GLLB-SC gives ordered In$_{0.25}$Al$_{0.75}$As [#215] an average electron effective mass of 0.14 m0.